When α-NiMoO4 (space group C2/m) (+2.4% biaxial strain in the (100) plane) is calculated with HSE06, the distance from nickel to the furthest atom in its first coordination sphere is 2.123 Å and the lattice strain perpendicular to the (100) planes is -2.447 %. When CsVCl<sub>3</sub> (cesium vanadium trichloride) (space group P6<sub>3</sub>/mmc, No. 194) is calculated with PBEsol+DMFT, the largest screened d-shell local moment in the paramagnetic phase is 2.902 μB and the largest instantaneous d-shell magnetic moment is 2.999 μB.